First-principles data

HF* → F* + H* on C-precovered Mo(110) (11.6 C/nm²), surface cell area 1.12 nm²; harmonic transition-state theory on r²SCAN+rVV10//rev-vdW-DF2 (remark: the same calculation in rev-vdW-DF2 missed its lab check on clean surfaces' barriers; the surface itself rearranges; the layer rearranges into a lower form than its reference; an adsorbed state may be short-lived; the layer has a lower arrangement that the search missed; counts from the reactant's rearranged layer; the search may have missed a lower arrangement of the layer; may include a further rebuilding of the surface); lg(k$_{fwd}$/s⁻¹) at 200 °C 8.8; lg(k$_{fwd}$/s⁻¹) at 300 °C 9.5; lg(k$_{fwd}$/s⁻¹) at 400 °C 10.0